Compound & Case & Theory & Remark & Harmonic frequency [cm^-1] \\
\hline
SiO$_{2}$ (amorphous, surface OH: 4.1 nm⁻²) & band of the skeletal bend at CH bonded to two C (the 2nd highest in wavenumber of 3 such; one mode per cell) at the reacting site after the step O-H* + SiPh(OMe)3 → O-SiPh(OMe)2* + MeOH, slab model with a cell area of 1.5 nm² & rev-vdW-DF2 & such values missed their lab check in r2SCAN+rVV10; one small patch, and a learned potential made the glass; the product may have lower forms & 611 \\